crystal  symmetry  system  functional  remark  result
bare C54-TiSi2(001)  -  inhibitor layer of bis(dimethylamino)dimethylsilane (bound by SiMe2(NMe2)2 → SiC4H12N* + C2H6N*), 1.57 nm² cell  optB88-vdW//r2SCAN+rVV10  r2SCAN+rVV10 missed its lab check on layers' densities and losses; the slab has a lower form  reaction energy per added molecule (from 0 to 0.6 per nm²) -2.21 eV; reaction energy per added molecule (from 0.6 to 1.3 per nm²) -2.20 eV; reaction energy per added molecule (from 1.3 to 1.9 per nm²) 0.59 eV
bare Mo(110) surface  -  reaction MoO2(acac)2 → C10H13MoO6* + H* (by C-H scission; MoO2(acac)2 = bis(acetylacetonato)dioxomolybdenum) at a full inhibitor layer of (dimethylamino)trimethylsilane (bound by SiMe3(NMe2) → SiC5H14N* + ½ H2; 2.0 per nm²), supercell area of 1.54 nm²  r2SCAN+rVV10  an unconfirmed saddle; the inhibitors move aside, over an unknown barrier  Bader charge of the reacting Mo atom at the transition state 0.20 e; Bader charge of the reacting C atom at the transition state -0.21 e; Bader charge of the reacting H atom at the transition state -0.13 e
polar dissociation of an isolated TiF₂ molecule to TiF⁺ and F⁻ by electron impact  -  -  B2GP-PLYP-D3(BJ)//ωB97X-D3(BJ)  not checked against measurements  thermochemical threshold energy at 0 K 9.99 eV
Na (single atom) / free-standing 1L h-BN with one V_N  -  at the first-order saddle point of the penetration path  r2SCAN+rVV10  -  deformation energy of the sheet 6.37 eV
amorphous In-Zn oxide (In:Zn = 2:1)  -  Zn atom (with a share of the trapped electrons; neighbours O at 2.02, 2.04 and 2.11 Å; nearest metal In at 2.65 Å; 3.28 Å from the defect) at interstitial H (charge -1; as a hydroxyl; nearest metals In at 2.5 Å, Zn at 2.6 Å, In at 2.7 Å, In at 2.9 Å and In at 2.9 Å)  HSE06 on r2SCAN geometries  such values missed their lab check; a learned potential made the glass; it may ionize in a larger cell; metals trap two of the electrons, and in HSE06 such forms are almost never as stable as charge +1; includes a lasting rearrangement of the glass; the sign means little, as η is near 1  quadrupole coupling C_Q of ⁶⁷Zn 14.9 MHz; field-gradient asymmetry η 0.91
breaking of the In-As bond in a cluster model of InAs, In(OH)₂(H₂O)-AsH₂, on reaction with HCl in the aqueous phase  -  with 3 extra waters treated explicitly, 1 mol L⁻¹ preassembled etchant, metal first coordinates the incoming group  PBE0-D3(BJ)/SMD//B3LYP-D4  this method missed its lab check; includes the metal's uptake of water; the metal may hold too few waters  Gibbs energy of the product complex relative to the separated reactants (25 °C) -12.0 kJ/mol
amorphous oxide with a metal composition of In:Ga:Zn = 1:1:4  -  Zn atom (with a share of the trapped electrons; neighbours O at 1.92, 1.96 and 1.98 Å; nearest metal Ga at 2.41 Å; 2.19 Å from the defect) at interstitial H (charge -1; as a hydroxyl; nearest metals Zn at 2.2 Å, Zn at 2.4 Å, Zn at 2.4 Å, Ga at 2.6 Å and In at 2.9 Å)  DFT-r2SCAN  such values missed their lab check; a learned potential made the glass; it may ionize in a larger cell; metals trap two of the electrons, and in HSE06 such forms are almost never as stable as charge +1  quadrupole coupling C_Q of ⁶⁷Zn 14.0 MHz; field-gradient asymmetry η 0.52
OH-terminated α-cristobalite SiO₂(101) bearing 4.9 single Si–OH groups per square nanometer  -  O atom (in CH3Cl3MoO; bonded to C and Mo) of the adsorbed product of the step O-MoCl4* + MeOH → O-MoCl3(OMe)* + HCl (earlier: MoCl5 binds at O-H and loses Cl as HCl), surface coverage 0.61 nm⁻²  r2SCAN ΔSCF on r2SCAN+rVV10 geometries  not checked against measurements; the product may have lower forms  core-level O 1s binding-energy shift (relative to O bonded to H and C in gaseous MeOH) -0.97 eV; initial-state part of the O 1s shift (relative to O bonded to H and C in gaseous MeOH) 2.25 eV; final-state (screening) part of the O 1s shift (relative to O bonded to H and C in gaseous MeOH) -3.22 eV
Cu₂O(100) with 5.6×10¹⁴ cm⁻² bridging OH (copper native oxide model)  -  reaction O-H* + CoCp2 → O-Co(C5H5)* + CpH (CoCp2 = bis(cyclopentadienyl)cobalt), supercell area of 1.43 nm²  r2SCAN+rVV10  not checked against measurements; its electronic state is in doubt  reaction energy (from the separated reactants to the separated products) 0.34 eV; desorption energy of the gaseous product 0.54 eV
hexagonal GaN (P63mc) with Zn substituting for 6.25% of the Ga atoms (2.7×10²¹ cm⁻³)  -  neutral dopants on a regular lattice, r2SCAN cell of the dopant-free crystal, SOC off  TASK on r2SCAN geometries  not checked against measurements  Fermi level below the valence band edge (undoped host with as many holes in jellium) 0.273 eV
silicon  -  O–H defect pair (Oᵢ–Hᵢ), charge -1, Cs symmetry, local vibrational mode: the 2nd highest of 5, an asymmetric Si-O-Si stretch  DFT-r2SCAN  -  harmonic wavenumber 1072 cm-1; harmonic wavenumber (64-site cell, one k-point) 1058 cm-1; harmonic wavenumber (¹⁸O in place of ¹⁶O at the defect's O) 1024 cm-1; harmonic wavenumber (³⁰Si in place of ²⁸Si at a Si 1.60 Å from the defect's O) 1065 cm-1
amorphous In-Zn oxide (In:Zn = 5:1)  -  In atom (bonded to 5 O; 3.53 Å from the defect) at an O vacancy holding two H (charge +2; as one H on metal and a hydroxyl; the missing O was bonded to 3 In; nearest metals In at 2.1 Å, In at 2.1 Å, In at 2.3 Å, In at 3.4 Å and In at 3.6 Å)  LAK on r2SCAN geometries  such values missed their lab check, which had only other elements; a learned potential made the glass; includes a lasting rearrangement of the glass  quadrupole coupling C_Q of ¹¹⁵In 85 MHz
amorphous In-Ga-Zn oxide (In:Ga:Zn = 4:2:3)  -  O atom (bonded to 2 In and 2 Zn; 3.90 Å from the defect) at interstitial H (charge +1; as a hydroxyl; nearest metals Zn at 2.3 Å, Zn at 2.4 Å, Zn at 2.4 Å, In at 2.5 Å and Ga at 3.0 Å)  HSE06 on r2SCAN geometries  such values missed their lab check; a learned potential made the glass  quadrupole coupling C_Q of ¹⁷O 3.55 MHz
pristine amorphous HfO₂ surface  -  reaction Hf* + 4 Hacac(g) → Hf vacancy holding 4 H + Hf(acac)4(g) at a top Hf atom (originally bonded to 5 O), cell area 1.19 nm²  HSE06-D3(BJ)//r2SCAN+rVV10  r2SCAN+rVV10 missed its lab check on which materials etch; one patch of a glass that a learned potential made  overall reaction energy per atom removed -3.55 eV
isolated neutral Ga–Re diatomic system  -  lowest state identified, negative values mean the rhenium end is negative  scalar-relativistic r2SCAN  -  dipole moment (0.8 Å apart) 4.55 D; dipole moment (0.9 Å apart) 4.30 D; dipole moment (1 Å apart) 3.88 D; dipole moment (1.1 Å apart) 3.38 D; dipole moment (1.2 Å apart) 1.75 D; dipole moment (1.3 Å apart) 1.71 D
aqueous [Fe(C6H5N3)(H2O)5]²⁺  -  octahedral, quintet, ligand bound by 1 ring N, protonated at ring N; ligand, in any protonation state: benzotriazole  B3LYP-D4/C-PCM with no outer waters  -  highest harmonic wavenumber 3832 cm-1
Cl in place of Si at the WSi₂(110) (tetragonal) / TaN(0001) (WC-type, Ta-terminated) coincidence interface  -  one solute atom per 0.71 nm², with TaN strained 3.1% and 2.3% to fit a 4:9 surface-cell match at 0.2° rotation  DFT-PBEsol  not checked against measurements; an idealized interface, with no sites tried inside the TaN  segregation energy from a substitutional site in bulk WSi2 (negative if bound) (most stable site) -1.42 eV
OH-terminated amorphous Al₂O₃ (7.2 OH nm⁻²)  -  reaction Mo(CO)6 → Mo(CO)5* + CO at a full inhibitor layer of iodoethane (bound by EtI + H* → C2H5* + HI; 4.5 per nm²), supercell area of 1.11 nm²  r2SCAN+rVV10  not checked against measurements; one patch of a glass that a learned potential made; the slab has a lower form  reaction energy (from the separated reactants to the adsorbed products) 1.41 eV; reaction energy (from the separated reactants to the separated products) 1.43 eV
amorphous InGaZnO₄  -  In atom (neighbours O at 2.09, 2.09, 2.14 and 2.30 Å; H at 1.84 Å; nearest metal Ga at 3.14 Å; 1.84 Å from the defect) at an O vacancy holding one H (charge -1; as H on metal; the missing O was bonded to 1 In, 2 Ga and 1 Zn; nearest metals Ga at 2.0 Å, Zn at 2.0 Å, Ga at 2.2 Å, In at 2.4 Å and Zn at 3.3 Å)  LAK ΔSCF on r2SCAN geometries  not checked against measurements; a learned potential made the glass; it may ionize in a larger cell; metals trap two of the electrons, and in HSE06 such forms are almost never as stable as charge +1; without the cell's charged background, about 0.2 eV higher per unit of positive charge  core-level In 3d binding-energy shift (relative to its element's mean in the defect-free film) -0.46 eV
gaseous SiHClI  -  name: chloroiodosilyl radical  ωB97X-D3(BJ)  -  Si-H distance 1.485 Å; Si-Cl distance 2.048 Å; Si-I distance 2.409 Å; Cl-Si-H angle 107 degrees; Cl-Si-I angle 111 degrees; H-Si-I angle 109 degrees
wurtzite CoO(0001) with 5.7 bridging OH per nm² (a model of native cobalt oxide)  -  H2O adsorbed on a full inhibitor layer of acetylacetone (enol) (bound by Hacac + OH* → C5H7O2* + H2O; 2.8 per nm²), cell footprint 1.40 nm², gas pressure set to 10 Pa  transition-state theory on rev-vdW-DF2//r2SCAN+rVV10  r2SCAN+rVV10 missed its lab check on layers' densities and losses; includes a rearrangement of the surface; this method nearly closes the oxide's gap  log10 of the equilibrium fractional coverage by the intact molecule, ignoring reactions (250 °C) -2.9
gas-phase reaction AsCl2(OtBu) → AsCl2 + OtBu  -  -  ωB97M(2)//PBE0-D3(BJ)  not checked against measurements  bond dissociation enthalpy at 298 K 312.8 kJ/mol
a shorted capacitor of polar (Pca21) HfO2 (001) between Rh(111) electrodes  -  8 cation planes thick, fcc Rh strained to fit the film, abrupt single-domain model, polarization counted from cubic fluorite  PBEsol with a finer k-mesh on r2SCAN+rVV10 geometries  the same calculation in r2SCAN+rVV10 missed its lab check; the electrode is strained by up to 5.8%; includes any change in the interface's bonding  change in the electron barrier on polarization switching (pointing away from the electrode minus toward it) -0.38 eV
pristine W(110)  -  F atom (bonded to Hf, and to W of the surface; one of 3 alike) of intact adsorbed HfF4, surface coverage 0.88 nm⁻²  r2SCAN ΔSCF on r2SCAN+rVV10 geometries  its lab check passed, but had no case like this  core-level F 1s binding energy (from the Fermi level, calibrated to one measured line) 684.83 eV
gas-phase dissociation HCOOMe → CH3OCO + H  -  parent molecule: methyl formate  CCSD(T)//ωB97X-D3(BJ)  not checked against measurements  bond dissociation energy at 0 K 4.22 eV
dinickel silicide  #62  vacancies created by randomly removing Ni atoms, c = 3.1/100 per lattice site, or 5% relative to Ni sites only, static ions, directional average  PBEsol + Kubo-Greenwood  not checked against measurements; the extrapolation to zero broadening is over 20% unsure; may be somewhat high, as the method gives the perfect crystal a resistivity too  residual resistivity 29.2 μΩ cm; residual resistivity per defect concentration 9.3 μΩ cm per % of sites
amorphous oxide with a metal composition of In:Ga:Zn = 1:3:2  -  Ga atom (bonded to 5 O; to 4 O without the defect; 3.20 Å from the defect) at an O vacancy (charge +2; the missing O was bonded to 1 In and 2 Ga; nearest metals Ga at 2.3 Å, In at 2.3 Å, Ga at 2.8 Å, Ga at 3.2 Å and Ga at 3.2 Å)  DFT-r2SCAN  such values missed their lab check; a learned potential made the glass  quadrupole coupling C_Q of ⁷¹Ga -8.8 MHz; field-gradient asymmetry η 0.44
amorphous SiCN:H dielectric whose H atomic fraction is 39% (represented by Si₃₆N₂₂C₂₈H₅₄)  -  reaction Si-CH3 + H2 → Si-H + CH4 of one molecule with one Si-CH3 bond, at one 1.88 Å bond picked as typical, with the attacked Si bonded to 4 C, and the leaving C to 3 H and 1 Si at angles of 107°, 113° and 115° to the bond, in the product  r2SCAN+rVV10  the glass is a bond-switching model  distance from the attacked Si to the molecule's attacking H 1.50 Å
bare Ir(111)  -  Zr atom (in C9H17N2Zr; bonded to 2 N and 5 C, and to 3 Ir of the surface) of reacted ZrCp(NMe2)3 (split into C9H17N2Zr (on Ir) and C2H6N (on Ir)), coverage 0.98 per nm²  r2SCAN ΔSCF on r2SCAN+rVV10 geometries  not checked against measurements; other products may be lower; less sure for a transition metal in a compound  core-level Zr 3d5/2 binding-energy shift (relative to Zr bonded to 3 N and 5 C in gaseous ZrCp(NMe2)3, after adding the adsorbate-free surface's work function) 0.18 eV; initial-state part of the Zr 3d5/2 shift (relative to Zr bonded to 3 N and 5 C in gaseous ZrCp(NMe2)3, after adding the adsorbate-free surface's work function) 2.65 eV; final-state (screening) part of the Zr 3d5/2 shift (relative to Zr bonded to 3 N and 5 C in gaseous ZrCp(NMe2)3, after adding the adsorbate-free surface's work function) -2.47 eV
wurtzite Al₀.₆₇Sc₀.₃₃N with 8.33% Ga on the cation sublattice  -  (0001) thin film under +1% biaxial strain, one quasirandom Al₂₈Sc₁₆Ga₄N₄₈ supercell, monodomain state  DFT-PBEsol  not checked against measurements  piezoelectric constant e33 3.02 C/m²; piezoelectric constant e31 -0.75 C/m²; piezoelectric constant e15 -0.19 C/m²; piezoelectric constant e31,f of a clamped film -3.12 C/m²
Al(111) with a terrace I coverage of 3.6 nm⁻²  -  etch step *AlI + *I → AlI2(g) (the Al is an adatom, and takes I from the terrace), cell area 1.10 nm²  r2SCAN+rVV10  the saddle may be that of another motion  Al-I distance at the transition state (a bond that the reaction forms) 3.94 Å; Al-I distance at the transition state (a bond that the reaction breaks, shorter of two) 2.67 Å; Al-I distance at the transition state (a bond that the reaction breaks, longer of two) 3.42 Å; lower bound on the transition state's imaginary frequency 15 cm-1
wurtzite GaN with Sc on 33.3% of the cation sites  -  (0001) film at 0% biaxial strain, one quasi-random Ga32Sc16N48 cell, uniform polarization reversal through the layered hexagonal structure  DFT-r2SCAN  -  spontaneous polarization (half the charge switched along c) 116.6 μC/cm²